Calculated properties

- monoclinic HfO2 in P21/c, W on Hf's site next to a vacancy of Hf, in its lowest form at each charge: HSE06 (remark: not checked against measurements) (2-/3-) thermodynamic transition level above the valence band edge 3.94 eV, pressure coefficient of the energy separation from the VBM up to the (-2/-3) level 11 meV/GPa, pressure coefficient of E_C − ε(-2/-3) -10 meV/GPa
- 3R-molybdenum disulphide in No. 160, Co interstitial (Co_i): r2SCAN+rVV10 with HSE06 band edges (remark: a lower state may be missing; less sure for a partly filled d or f shell; a charge may not be stable) (+/0) thermodynamic transition level above the valence band edge 0.80 eV, (+/0) thermodynamic transition level below the conduction band edge 0.63 eV, (0/-) thermodynamic transition level above the valence band edge 0.83 eV, (0/-) thermodynamic transition level below the conduction band edge 0.59 eV
- Sb on W's site in free-standing monolayer 2H-WS2: dielectric-dependent range-separated hybrid r2SCAN (remark: such values missed their lab check) (+/0) thermodynamic transition level above the valence band edge 0.46 eV, (+/0) thermodynamic transition level below the conduction band edge 2.47 eV, (+1/0) charge transition level relative to the vacuum level -5.97 eV, (0/-) thermodynamic transition level above the valence band edge 1.38 eV, (0/-) thermodynamic transition level below the conduction band edge 1.55 eV, (0/-1) charge transition level relative to the vacuum level -5.05 eV
- 3C-SiC in F-43m, Hf on C's site: HSE06 (remark: spin-orbit coupling matters here, and is left out; less sure for a partly filled d or f shell; a charge may not be stable) (4+/3+) thermodynamic transition level above the valence band edge 0.05 eV, (4+/3+) thermodynamic transition level below the conduction band edge 2.17 eV, (3+/2+) thermodynamic transition level above the valence band edge 0.23 eV, (3+/2+) thermodynamic transition level below the conduction band edge 2.00 eV, (2+/+) thermodynamic transition level above the valence band edge 1.56 eV, (2+/+) thermodynamic transition level below the conduction band edge 0.67 eV
- monoclinic zirconium dioxide in No. 14, Pt interstitial (Pt_i): G₀W₀@r2SCAN + r2SCAN relaxation energies (remark: a lower state may be missing; spin-orbit coupling matters here, and is left out; less sure for a partly filled d or f shell; the host's gap may be too narrow; not converged with the cell's size; not checked against measurements) (2+/0) thermodynamic transition level above the valence band edge 3.33 eV
- Si (silicon), vacancy-O pair (V_Si–O_i), lowest formation energy configuration for each q: HSE06 (0/-) thermodynamic transition level above the valence band edge 0.90 eV, pressure coefficient of the energy separation from the VBM up to the (0/-1) level 26 meV/GPa, pressure coefficient of E_C − ε(0/-1) -43 meV/GPa
- InGaZnO4 (IGZO) in No. 10, O-O pair (O_i–O_i), chemically ordered cations, lowest-energy relaxed structure in each charge state: DD-r2SCAN (remark: the pair may not be bound; not checked against measurements) (2+/0) thermodynamic transition level above the valence band edge 1.16 eV, pressure coefficient of the energy separation from the VBM up to the (+2/0) level -20 meV/GPa, pressure coefficient of E_C − ε(+2/0) 43 meV/GPa
- interstitial O in non-crystalline Ga2O3, site optimized at q = 0 to a peroxide unit, with Ga neighbors 1.88 and 2.08 Å from one O and 1.88 and 2.01 Å from the other: r2SCAN (remark: a learned potential made the glass; not checked against measurements, and a related check on crystals missed; one site in one model) (0/2-) thermodynamic transition level above the valence band edge 0.81 eV
- Re on W's site beside a vacancy of Se in free-standing monolayer 2H-WSe2: dielectric-dependent range-separated hybrid r2SCAN (remark: such values missed their lab check) (+/0) thermodynamic transition level above the valence band edge 0.70 eV, (+/0) thermodynamic transition level below the conduction band edge 1.88 eV, (+1/0) charge transition level relative to the vacuum level -5.07 eV, (0/-) thermodynamic transition level above the valence band edge 1.84 eV, (0/-) thermodynamic transition level below the conduction band edge 0.73 eV, (0/-1) charge transition level relative to the vacuum level -3.92 eV
- bromellite (beryllia), Zn interstitial (Zn_i): G₀W₀@r2SCAN + r2SCAN relaxation energies (remark: a lower state may be missing; an unsure finite-size correction; the host's gap may be too narrow; not converged with the cell's size; not checked against measurements) (2-/3-) thermodynamic transition level above the valence band edge 9.94 eV, (3-/4-) thermodynamic transition level above the valence band edge 9.87 eV
- bixbyite indium(III) oxide, interstitial O (O_i), net magnetization 1 μB (q = -1), 0 μB (q = -2): DD-r2SCAN (remark: one charge is never the lowest (negative U)) (-/2-) thermodynamic transition level above the valence band edge 2.56 eV, (-/2-) thermodynamic transition level below the conduction band edge 0.96 eV
- beta-silicon nitride, Hf atom occupying a Si lattice site (Hf_Si), net magnetization 1 μB (q = -1), 0 μB (q = -2): DD-r2SCAN (-/2-) thermodynamic transition level above the valence band edge 5.72 eV, (-/2-) thermodynamic transition level below the conduction band edge 1.23 eV